Computed values

r²SCAN + spin-orbit coupling predicts that holes in BaCaMgSb2 in Cmc21 (remark: The undoped crystal's own electrons and holes change the coefficient by 10 μV/K or more up to 10¹⁸ per cm³ at 600 K and up to 10¹⁹ at 900 K, and the second set's often at heavier doping and lower temperature too. Those values hang on the gap, and on giving electrons and holes the same relaxation time. r2SCAN usually makes a gap too narrow. HSE06 gives these bands a gap of 0.64 eV) has a 900 K Seebeck coefficient when doped to 1e+18 carriers per cubic centimeter of 56 μV K⁻¹, a 900 K Seebeck coefficient when doped to 1e+19 carriers per cubic centimeter of 306 μV K⁻¹, a 900 K Seebeck coefficient when doped to 1e+20 carriers per cubic centimeter of 170 μV K⁻¹ and a 900 K Seebeck coefficient when doped to 1e+21 carriers per cubic centimeter of 66 μV K⁻¹.
r²SCAN + spin-orbit coupling predicts that electrons in La2N2Se in C2/c (remark: The undoped crystal's own electrons and holes change the coefficient by 10 μV/K or more up to 10¹⁹ per cm³ at 900 K, and the second set's often at heavier doping and lower temperature too. Those values hang on the gap, and on giving electrons and holes the same relaxation time. r2SCAN usually makes a gap too narrow. HSE06 gives these bands a gap of 1.28 eV) has a 900 K Seebeck coefficient when doped to 1e+18 carriers per cubic centimeter of -149 μV K⁻¹, a 900 K Seebeck coefficient when doped to 1e+19 carriers per cubic centimeter of -502 μV K⁻¹, a 900 K Seebeck coefficient when doped to 1e+20 carriers per cubic centimeter of -341 μV K⁻¹ and a 900 K Seebeck coefficient when doped to 1e+21 carriers per cubic centimeter of -168 μV K⁻¹.
HSE06 + spin-orbit coupling predicts that electrons in Ba(OH)2·H2O in Pmc21 has a 900 K Seebeck coefficient when doped to 1e+18 carriers per cubic centimeter of -549 μV K⁻¹, a 900 K Seebeck coefficient when doped to 1e+19 carriers per cubic centimeter of -352 μV K⁻¹ and a 900 K Seebeck coefficient when doped to 1e+20 carriers per cubic centimeter of -168 μV K⁻¹.
r²SCAN + spin-orbit coupling predicts that negative charge carriers (e⁻) in potassium nonahydridorhenate in P-62m has a 900 K Seebeck coefficient when doped to 1e+18 carriers per cubic centimeter of -821 μV K⁻¹, a 900 K Seebeck coefficient when doped to 1e+19 carriers per cubic centimeter of -623 μV K⁻¹, a 900 K Seebeck coefficient when doped to 1e+20 carriers per cubic centimeter of -424 μV K⁻¹ and a 900 K Seebeck coefficient when doped to 1e+21 carriers per cubic centimeter of -222 μV K⁻¹.
r²SCAN + spin-orbit coupling gives positive charge carriers (holes) in MgBeSe₂ in Cm a 900 K Seebeck coefficient when doped to 1e+18 carriers per cubic centimeter of 701 μV K⁻¹, a 900 K Seebeck coefficient when doped to 1e+19 carriers per cubic centimeter of 503 μV K⁻¹, a 900 K Seebeck coefficient when doped to 1e+20 carriers per cubic centimeter of 311 μV K⁻¹ and a 900 K Seebeck coefficient when doped to 1e+21 carriers per cubic centimeter of 148 μV K⁻¹.
HSE06 + spin-orbit coupling predicts that holes in K2AuBi in Cmcm has a 900 K Seebeck coefficient when doped to 1e+18 carriers per cubic centimeter of 726 μV K⁻¹, a 900 K Seebeck coefficient when doped to 1e+19 carriers per cubic centimeter of 543 μV K⁻¹, a 900 K Seebeck coefficient when doped to 1e+20 carriers per cubic centimeter of 346 μV K⁻¹ and a 900 K Seebeck coefficient when doped to 1e+21 carriers per cubic centimeter of 158 μV K⁻¹.
HSE06 + spin-orbit coupling predicts that negative charge carriers (e⁻) in YInWO₆ in P4₂nm has a 900 K Seebeck coefficient when doped to 1e+18 carriers per cubic centimeter of -760 μV K⁻¹, a 900 K Seebeck coefficient when doped to 1e+19 carriers per cubic centimeter of -562 μV K⁻¹, a 900 K Seebeck coefficient when doped to 1e+20 carriers per cubic centimeter of -363 μV K⁻¹ and a 900 K Seebeck coefficient when doped to 1e+21 carriers per cubic centimeter of -165 μV K⁻¹.
r²SCAN + spin-orbit coupling gives positive charge carriers (holes) in NASICON lithium titanium phosphate a 900 K Seebeck coefficient when doped to 1e+18 carriers per cubic centimeter of 733 μV K⁻¹, a 900 K Seebeck coefficient when doped to 1e+19 carriers per cubic centimeter of 534 μV K⁻¹, a 900 K Seebeck coefficient when doped to 1e+20 carriers per cubic centimeter of 337 μV K⁻¹ and a 900 K Seebeck coefficient when doped to 1e+21 carriers per cubic centimeter of 144 μV K⁻¹.
HSE06 + spin-orbit coupling gives positive charge carriers (holes) in barium cadmium tantalate in P-3m1 a 900 K Seebeck coefficient when doped to 1e+18 carriers per cubic centimeter of 859 μV K⁻¹, a 900 K Seebeck coefficient when doped to 1e+19 carriers per cubic centimeter of 661 μV K⁻¹, a 900 K Seebeck coefficient when doped to 1e+20 carriers per cubic centimeter of 463 μV K⁻¹ and a 900 K Seebeck coefficient when doped to 1e+21 carriers per cubic centimeter of 266 μV K⁻¹.
HSE06 + spin-orbit coupling gives negative charge carriers (e⁻) in microcline KAlSi₃O₈ a 900 K Seebeck coefficient when doped to 1e+18 carriers per cubic centimeter of -547 μV K⁻¹, a 900 K Seebeck coefficient when doped to 1e+19 carriers per cubic centimeter of -350 μV K⁻¹ and a 900 K Seebeck coefficient when doped to 1e+20 carriers per cubic centimeter of -166 μV K⁻¹.
r²SCAN + spin-orbit coupling predicts that electrons in LiYSe2 in R-3m has a 900 K Seebeck coefficient when doped to 1e+18 carriers per cubic centimeter of -663 μV K⁻¹, a 900 K Seebeck coefficient when doped to 1e+19 carriers per cubic centimeter of -465 μV K⁻¹, a 900 K Seebeck coefficient when doped to 1e+20 carriers per cubic centimeter of -271 μV K⁻¹ and a 900 K Seebeck coefficient when doped to 1e+21 carriers per cubic centimeter of -107 μV K⁻¹.
HSE06 + spin-orbit coupling gives negative charge carriers (e⁻) in BiGeF₇ in P2₁ a 900 K Seebeck coefficient when doped to 1e+18 carriers per cubic centimeter of -706 μV K⁻¹, a 900 K Seebeck coefficient when doped to 1e+19 carriers per cubic centimeter of -508 μV K⁻¹, a 900 K Seebeck coefficient when doped to 1e+20 carriers per cubic centimeter of -314 μV K⁻¹ and a 900 K Seebeck coefficient when doped to 1e+21 carriers per cubic centimeter of -146 μV K⁻¹.
r²SCAN + spin-orbit coupling gives positive charge carriers (holes) in clinopyroxene zinc metasilicate a 900 K Seebeck coefficient when doped to 1e+18 carriers per cubic centimeter of 861 μV K⁻¹, a 900 K Seebeck coefficient when doped to 1e+19 carriers per cubic centimeter of 663 μV K⁻¹, a 900 K Seebeck coefficient when doped to 1e+20 carriers per cubic centimeter of 465 μV K⁻¹ and a 900 K Seebeck coefficient when doped to 1e+21 carriers per cubic centimeter of 269 μV K⁻¹.
r²SCAN + spin-orbit coupling predicts that positive charge carriers (holes) in TeSeO₄ in Cc has a 900 K Seebeck coefficient when doped to 1e+18 carriers per cubic centimeter of 792 μV K⁻¹, a 900 K Seebeck coefficient when doped to 1e+19 carriers per cubic centimeter of 594 μV K⁻¹, a 900 K Seebeck coefficient when doped to 1e+20 carriers per cubic centimeter of 395 μV K⁻¹ and a 900 K Seebeck coefficient when doped to 1e+21 carriers per cubic centimeter of 198 μV K⁻¹.
HSE06 + spin-orbit coupling predicts that negative charge carriers (e⁻) in RbSnIO₆ in P6₃22 has a 900 K Seebeck coefficient when doped to 1e+18 carriers per cubic centimeter of -570 μV K⁻¹, a 900 K Seebeck coefficient when doped to 1e+19 carriers per cubic centimeter of -373 μV K⁻¹, a 900 K Seebeck coefficient when doped to 1e+20 carriers per cubic centimeter of -187 μV K⁻¹ and a 900 K Seebeck coefficient when doped to 1e+21 carriers per cubic centimeter of -59 μV K⁻¹.
HSE06 + spin-orbit coupling gives positive charge carriers (holes) in orthorhombic germanium selenide a 900 K Seebeck coefficient when doped to 1e+18 carriers per cubic centimeter of 698 μV K⁻¹, a 900 K Seebeck coefficient when doped to 1e+19 carriers per cubic centimeter of 507 μV K⁻¹, a 900 K Seebeck coefficient when doped to 1e+20 carriers per cubic centimeter of 312 μV K⁻¹ and a 900 K Seebeck coefficient when doped to 1e+21 carriers per cubic centimeter of 132 μV K⁻¹.